Ti₃Nb₄Co₆ (R-3m)
functional: DFT (PBE)
net moment: 0.0 μB/atom

MgNiGe2O6 (C2/c)
functional: r2SCAN+U
net moment: 0.0 μB/atom

LiAl2NbO6 (R3)
functional: r2SCANh
net moment: 0.0 μB/atom

SrCaSe₂ (R-3m)
functional: DFT (r2SCAN)
net moment: 0.0 μB/atom

ZnTiF₆ (R-3)
functional: DFT (r2SCAN)
net moment: 0.0 μB/atom

LiTlSe2 (I-42d)
functional: DFT (PBE)
net moment: 0.0 μB/atom

K₂HgSnTe₄ (I-42m)
functional: DFT (PBE)
net moment: 0.0 μB/atom

ScNi4Cd (F-43m)
functional: DFT (r2SCAN)
net moment: 0.0 μB/atom

Cs₂AgAuCl₆ (C2/c)
functional: r2SCAN+rVV10
net moment: 0.0 μB/atom

AlPO₄ (P2₁)
functional: DFT (r2SCAN)
net moment: 0.0 μB/atom

Li₆SbAs (I4₁/amd)
functional: r2SCANh
net moment: 0.0 μB/atom

Rb₂CrBr₂Cl₂ (Cmce)
functional: r2SCAN+U
remark: the magnetic order is undecided
net moment: 0.6 μB/atom